Computed values

[rev-vdW-DF2] CC(O)CCO(a) → 2 CCO(a) over Mo(321) (remark: this method missed its lab check): activation barrier from the adsorbed reactant = 1.06 eV